B on Mg's site in MgO [Fm-3m] was studied in DFT-HSE06, where its nearest-neighbour B–O distance, charge state +1 equals 1.41 Å, its B off-site displacement, q = +1 equals 0.91 Å, its nearest-neighbour B–O distance, charge state 0 equals 1.54 Å, its B off-site displacement, q = 0 equals 0.69 Å, its nearest-neighbour B–O distance, charge state -1 equals 1.36 Å and its B off-site displacement, q = -1 equals 0.64 Å.
the gas-phase reaction BH2(NiPr2) → BH + HNiPr2 was studied in PBE0-D3(BJ), where its imaginary frequency of the transition state (absolute value) equals 1369 cm^-1, its transition-state B-H bond length (bond being broken) equals 1.470 Å, its transition-state B-N bond length (bond being broken) equals 1.496 Å and its forming N-H bond length in the transition state equals 1.177 Å.